[MACE-MPA-0 (machine-learned potential)] MgPdSrZn (space group R3m): wavenumber of the lowest-lying optical phonon at the Brillouin zone centre (negative if imaginary) = 67.47 cm^-1
[DFT-HSE06] Pd2ScZn2 (space group C2/m), at the lattice parameters of Mg2ScPd2: wavenumber of the lowest-lying optical phonon at the Brillouin zone centre (negative if imaginary) = 41.43 cm^-1
[DFT-HSE06] BaN3V (space group Cmcm), at 8 GPa: wavenumber of the lowest-lying optical phonon at the Brillouin zone centre (negative if imaginary) = -415.3 cm^-1
[DFT-PBEsol] Li3VSe4 (space group P-43m): wavenumber of the lowest-lying optical phonon at the Brillouin zone centre (negative if imaginary) = 38.98 cm^-1, mean clamped-ion dielectric constant = 3.709, mean κ_lat (T = 300 K) = 0.717 W/m·K, lattice thermal conductivity (κxx + κyy + κzz)/3 at 300 K with one isotope per element = 0.719 W/m·K, direction-averaged n(0) = 1.926, extraordinary minus ordinary refractive index = 0.000
[DFT-PBEsol] As3Ga6P2Sb (space group P-4m2): wavenumber of the lowest-lying optical phonon at the Brillouin zone centre (negative if imaginary) = 45.44 cm^-1
[DFT-r2SCAN] Pb3S4Sn (space group R-3m), at the lattice parameters of Pb3SnSe4: wavenumber of the lowest-lying optical phonon at the Brillouin zone centre (negative if imaginary) = -99.21 cm^-1
[DFT-PBEsol] Cu2HgPbTe4 (space group I-42m) (remark: metallic, and in good metals electrons carry most of the heat; the lattice part leaves out scattering by electrons, so may be too high): wavenumber of the lowest-lying optical phonon at the Brillouin zone centre (negative if imaginary) = 36.10 cm^-1, mean κ_lat (T = 300 K) = 2.402 W/m·K, κ_lat ⊥ c at 300 K = 2.633 W/m·K, phonon thermal conductivity along the c-axis at 300 K = 1.940 W/m·K, lattice thermal conductivity (κxx + κyy + κzz)/3 at 300 K with one isotope per element = 2.415 W/m·K
[DFT-r2SCAN] MgS4W (space group P2/c): wavenumber of the lowest-lying optical phonon at the Brillouin zone centre (negative if imaginary) = 30.92 cm^-1